Calculated properties

- SiH3Cl(ad) → SiH2Cl(ad) + H(ad) on NiSi(111) (Ni/Si-terminated) with dmap precoverage 1.9 nm⁻², 1.54 nm² cell, dmap: 1-dimethylamino-2-propoxide: harmonic transition-state theory on RPBE//rev-vdW-DF2 (remark: the layer has a lower arrangement that the search missed) log10(sr) at 300 °C, with sr the reactive sticking coefficient without blocking by the layer -8.8
- amorphous oxide with a metal composition of In:Ga:Zn = 10:1:1, O atom (bonded to 3 In and 1 Ga; 3.03 Å from the defect) at an O vacancy holding two H (charge +2; as one H on metal and a hydroxyl; the missing O was bonded to 2 Ga and 1 Zn; nearest metals Ga at 1.8 Å, Zn at 1.9 Å, Ga at 2.8 Å, Ga at 3.2 Å and In at 3.5 Å): DFT (r2SCAN) (remark: such values missed their lab check; a learned potential made the glass) ¹⁷O NMR quadrupolar coupling parameter C_Q 3.32 MHz, η (EFG) 0.38
- AlN, (Ga_{Al} + Y_{Al}) complex, charge +1, spin 1/2, about C1 symmetry, nucleus: Ga with 4 N at 1.90 to 1.97 Å, part of the defect, 1.97 Å from the atom with the most spin: DD-PBE0 on HSE06 geometries e²qQ/h for ⁶⁹Ga 27.0 MHz, ∫(ρ↑ − ρ↓) dV over the atom's Voronoi cell -0.007 electrons
- monoclinic HfO2 (P21/c), (Ti_{Hf} + O_{i}) complex, charge +1, spin 1/2, about C1 symmetry, nucleus: Ti with 7 O at 1.88 to 2.28 Å, part of the defect, 2.96 Å from the atom with the most spin: PBEsol on HSE06 geometries (remark: not checked against measurements) CQ(⁴⁷Ti) 10.5 MHz
- β-ZrF4(100) with one added ZrF4 unit, reaction ZrI2* + F* + SiI4(g) → ZrI3* + SiFI3(g) at the added Zr atom (originally bonded to 6 F), 1.54 nm² cell: r2SCAN+rVV10 (remark: not checked against measurements) ligand-uptake reaction energy -0.17 eV
- Ir(CH2CHCH2)(CO)3(ads) → Ir(CO)3(ads) + CH2CHCH2(ads) on O-covered Ir(211), initial O coverage 7.7 atoms nm⁻², slab cell with a surface area of 1.82 nm²: r2SCAN+rVV10//rev-vdW-DF2 (remark: the same calculation in rev-vdW-DF2 missed its lab check on clean surfaces' barriers; the barrier may be too high, as the path starts above the reactants' lowest state; a lower path may have been missed) TS energy vs. gas-phase reactant -2.15 eV
- AlCl adsorbed on Rh(100), slab cell with a surface area of 1.16 nm²: r2SCAN+rVV10//rev-vdW-DF2 (remark: not checked against measurements) mean adsorption energy per adsorbate at 0.9 per nm² (negative values mean binding) -4.38 eV, mean adsorption energy per adsorbate at 6.9 per nm² (negative values mean binding) -4.53 eV, mean adsorption energy per adsorbate at 8.6 per nm² (negative values mean binding) -4.45 eV, mean adsorption energy per adsorbate at 10.3 per nm² (negative values mean binding) -4.28 eV, mean adsorption energy per adsorbate at 11.2 per nm² (negative values mean binding) -4.04 eV
- Si2N2O (Cmc21), C on N's site next to C on N's site, charge 0, spin 1, about C1 symmetry, nucleus: N with 3 Si at 1.72 to 1.73 Å, 2.83 Å from the atom with the most spin: r2SCAN on HSE06 geometries (remark: in a test radical the isotropic part was over 25% off the all-electron value) ¹⁴N Fermi contact hyperfine constant 4.28 MHz, nitrogen-14 anisotropic hyperfine parameter (A∥ − a)/2 0.93 MHz
- Ga_Al substitutional defect near the Al2O3/Al0.25Ga0.75N(0001) interface, interface 2 between Al0.25Ga0.75N (N face, (000-1)) and amorphous Al2O3, 1.2 Å into the Al2O3, mixed site with 1 N and 4 O neighbours: DFT (r2SCAN) (remark: one site in one model; one charge is only metastable; the same calculation in HSE06 missed its lab check) thermodynamic charge transition level ε(+1/0) referenced to the Al0.25Ga0.75N valence band maximum -0.24 eV
- B replacing one Si atom near the interface of the HfO2/Si(001) stack after H addition, depth 8.6 Å in the Si, upper (001) face against HfO2, interface 1: hybrid DFT (HSE06) (remark: one site in one model) net spin magnetic moment in charge state -1 1 μ_B, largest local magnetic moment by Hirshfeld analysis, on Si, charge state -1 0.23 μ_B
- hydroxylated α-Al2O3(0001) slab carrying 15.3 bridging OH groups per square nanometer of surface, Si atom (in a molecule with no bond to the surface; bonded to 4 O) of intact adsorbed Si(OEt)4, θ = 0.73 nm⁻²: HSE06 ΔSCF on r2SCAN+rVV10 geometries (remark: not checked against measurements) core-level Si 2p3/2 binding-energy shift (relative to Si bonded to 4 O in gaseous Si(OEt)4) -0.46 eV
- amorphous In-Zn oxide (In:Zn = 1:2), Zn atom (neighbours O at 1.87, 1.90, 2.02 and 2.23 Å; nearest metal Zn at 2.86 Å; 2.55 Å from the defect) at an O vacancy (charge +2; the missing O was bonded to 1 In and 3 Zn; nearest metals Zn at 1.8 Å, In at 2.5 Å, Zn at 2.5 Å, Zn at 2.6 Å and In at 3.3 Å): HSE06 ΔSCF on r2SCAN geometries (remark: not checked against measurements; a learned potential made the glass; includes a lasting rearrangement of the glass; without the cell's charged background, about 0.2 eV higher per unit of positive charge) Zn 2p binding energy relative to the average for zinc in the defect-free film 0.36 eV